Crystal & Symmetry & Case & Theory & Result & measured \\
\hline
(001) rock-salt MgO surface & - & 6.3 Å film & rSCAN & calculated band gap 4.12 eV & bulk MgO (Fm-3m): band gap = 7.7 eV (direct, optical) \\
Mg6As2PBr3 & R32 & - & AM05 & energy of mixing from Mg2PBr and Mg2AsBr in the P-6m2 structure -0.972 meV/atom & - \\
(010) ordered BaSi$_{1.5}$Ge$_{0.5}$ surface & #44 & 9.4 Å film & PBEsol & density of states within about 0.2 eV of the Fermi level 0.399 states/eV per atom & - \\
(010) GeSiW surface & #8 & 9.2 Å film & PBEsol & work function 4.47 eV & - \\